DFT results

Within PET-OMat-S (machine-learned potential), BaSrZnGe [R3m] (remark: without LO-TO splitting) is found to have a highest Γ-point phonon frequency of 196 cm^-1.